Simulation summary

FrRb2As (Fm-3m), (111) surface by DFT-r2SCAN (remark: may be polar) -> E_surf 0.2 J/m²
triclinic Cs8Pb3Sn2S4 (P1), (110)-oriented surface by r2SCAN+rVV10 (remark: perhaps lowered by a distortion) -> E_surf 0.2 J/m²